Calculated properties

DFT (r2SCAN) gives an In atom (bonded to 3 O and 1 H; to 4 O without the defect; 1.87 Å from the defect) at an O vacancy holding one H (charge +1; as H on metal; the missing O was bonded to 2 In and 1 Ga; nearest metals Ga at 1.9 Å, In at 2.4 Å, In at 2.9 Å, Zn at 3.3 Å and Zn at 4.0 Å) in low-density a-InGaZnO4 (ρ = 4.75 g/cm³) (remark: not checked against measurements; a learned potential made the glass; without the cell's charged background, about 0.2 eV higher per unit of positive charge; with the core hole its sign may differ) an initial-state In 1s binding-energy shift (relative to its element's mean in the defect-free film) of 0.83 eV and an initial-state In 1s binding-energy shift (relative to the same atom without the defect) of 0.47 eV.

DFT (r2SCAN) predicts that an In atom (with a share of the trapped electrons; neighbours O at 2.11, 2.17, 2.28, 2.40 and 2.44 Å; nearest metal Zn at 2.81 Å; 2.78 Å from the defect) at interstitial H (charge -1; as a hydroxyl; nearest metals Ga at 2.3 Å, Zn at 2.5 Å, In at 2.7 Å, In at 2.8 Å and Zn at 2.8 Å) in amorphous In-Ga-Zn oxide (In:Ga:Zn = 2:1:1) (remark: not checked against measurements; a learned potential made the glass; it may ionize in a larger cell; metals trap two of the electrons, and in HSE06 such forms are almost never as stable as charge +1; includes a lasting rearrangement of the glass; without the cell's charged background, about 0.2 eV higher per unit of positive charge; with the core hole its sign may differ) has an initial-state In 1s binding-energy shift (relative to its element's mean in the defect-free film) of 0.61 eV and an initial-state In 1s binding-energy shift (relative to the same atom without the defect) of 0.56 eV.

DFT (r2SCAN) predicts that an In atom (bonded to 5 O; to 6 O without the defect; 2.13 Å from the defect) at an O vacancy holding one H (charge -1; as H on metal; the missing O was bonded to 1 In, 1 Ga and 2 Zn; nearest metals In at 1.4 Å, In at 2.1 Å, In at 2.1 Å, Zn at 3.0 Å and Ga at 3.4 Å) in amorphous In-Ga-Zn oxide (In:Ga:Zn = 4:2:3) (remark: not checked against measurements; a learned potential made the glass; metals trap two of the electrons, and in HSE06 such forms are almost never as stable as charge +1; without the cell's charged background, about 0.2 eV higher per unit of positive charge; with the core hole its sign may differ) has an initial-state In 1s binding-energy shift (relative to its element's mean in the defect-free film) of 0.33 eV and an initial-state In 1s binding-energy shift (relative to the same atom without the defect) of 0.40 eV.

DFT (r2SCAN) predicts that an In atom (bonded to 5 O; 3.11 Å from the defect) at interstitial H (charge -1; as H on metal; nearest metals Ga at 1.6 Å, In at 2.7 Å, Zn at 2.8 Å, In at 3.1 Å and Ga at 3.5 Å) in amorphous In-Ga-Zn oxide (In:Ga:Zn = 2:2:1) (remark: not checked against measurements; a learned potential made the glass; usually not the lowest form at this charge; includes a lasting rearrangement of the glass; without the cell's charged background, about 0.2 eV higher per unit of positive charge; with the core hole its sign may differ) has an initial-state In 1s binding-energy shift (relative to its element's mean in the defect-free film) of 0.81 eV and an initial-state In 1s binding-energy shift (relative to the same atom without the defect) of 0.89 eV.

DFT (r2SCAN) gives an In atom (with a share of the trapped electrons; neighbours O at 2.09, 2.17, 2.19 and 2.38 Å; nearest metal In at 2.78 Å; 2.77 Å from the defect) at interstitial H (charge -1; as a hydroxyl; nearest metals Zn at 2.4 Å, In at 2.6 Å, In at 2.8 Å, In at 2.9 Å and In at 3.1 Å) in amorphous In-Ga-Zn oxide (In:Ga:Zn = 5:1:6) (remark: not checked against measurements; a learned potential made the glass; metals trap two of the electrons, and in HSE06 such forms are almost never as stable as charge +1; includes a lasting rearrangement of the glass; without the cell's charged background, about 0.2 eV higher per unit of positive charge; with the core hole its sign may differ) an initial-state In 1s binding-energy shift (relative to its element's mean in the defect-free film) of 0.37 eV and an initial-state In 1s binding-energy shift (relative to the same atom without the defect) of 0.32 eV.

DFT (r2SCAN) gives an In atom (with a share of the trapped electrons; neighbours O at 2.24, 2.24, 2.26, 2.32 and 2.41 Å; nearest metal In at 3.04 Å; 1.75 Å from the defect) at an O vacancy (charge 0; the missing O was bonded to 3 In; nearest metals In at 1.5 Å, In at 1.8 Å, In at 3.0 Å, In at 3.6 Å and In at 3.7 Å) in amorphous form of In2O3 (remark: not checked against measurements; a learned potential made the glass; with the core hole its sign may differ) an initial-state In 1s binding-energy shift (relative to its element's mean in the defect-free film) of 0.54 eV and an initial-state In 1s binding-energy shift (relative to the same atom without the defect) of 0.53 eV.

DFT (r2SCAN) predicts that an In atom (bonded to 6 O; 3.83 Å from the defect) at an O vacancy holding two H (charge 0; as two H on metals; the missing O was bonded to 2 In and 2 Ga; nearest metals Ga at 2.1 Å, In at 2.1 Å, Ga at 2.2 Å, In at 2.5 Å and Ga at 3.3 Å) in amorphous In-Ga oxide (In:Ga = 3:1) (remark: not checked against measurements; a learned potential made the glass; with the core hole its sign may differ) has an initial-state In 1s binding-energy shift (relative to its element's mean in the defect-free film) of -0.50 eV and an initial-state In 1s binding-energy shift (relative to the same atom without the defect) of 0.05 eV.

DFT (r2SCAN) predicts that an In atom (bonded to 6 O; 3.85 Å from the defect) at an O vacancy holding two H (charge 0; as two H on metals; the missing O was bonded to 3 In; nearest metals In at 2.1 Å, In at 2.1 Å, In at 2.1 Å, Ga at 3.2 Å and Zn at 3.7 Å) in amorphous In-Ga-Zn oxide (In:Ga:Zn = 1:2:1) (remark: not checked against measurements; a learned potential made the glass; with the core hole its sign may differ) has an initial-state In 1s binding-energy shift (relative to its element's mean in the defect-free film) of 0.23 eV and an initial-state In 1s binding-energy shift (relative to the same atom without the defect) of 0.18 eV.

DFT (r2SCAN) predicts that an In atom (bonded to 6 O; 2.84 Å from the defect) at an O vacancy holding two H (charge +2; as one H on metal and a hydroxyl; the missing O was bonded to 3 In and 1 Zn; nearest metals In at 2.1 Å, In at 2.1 Å, In at 2.6 Å, Zn at 2.7 Å and In at 3.6 Å) in amorphous oxide with a metal composition of In:Ga:Zn = 5:1:3 (remark: not checked against measurements; a learned potential made the glass; includes a lasting rearrangement of the glass; without the cell's charged background, about 0.2 eV higher per unit of positive charge; with the core hole its sign may differ) has an initial-state In 1s binding-energy shift (relative to its element's mean in the defect-free film) of -0.02 eV and an initial-state In 1s binding-energy shift (relative to the same atom without the defect) of 0.21 eV.

DFT (r2SCAN) predicts that an In atom (bonded to 6 O; 3.87 Å from the defect) at an O vacancy holding two H (charge +2; as one H on metal and a hydroxyl; the missing O was bonded to 3 In and 1 Zn; nearest metals In at 1.9 Å, In at 2.3 Å, Zn at 2.6 Å, In at 2.8 Å and In at 3.4 Å) in amorphous oxide with a metal composition of In:Ga:Zn = 10:1:1 (remark: not checked against measurements; a learned potential made the glass; without the cell's charged background, about 0.2 eV higher per unit of positive charge; with the core hole its sign may differ) has an initial-state In 1s binding-energy shift (relative to its element's mean in the defect-free film) of 0.26 eV and an initial-state In 1s binding-energy shift (relative to the same atom without the defect) of 0.17 eV.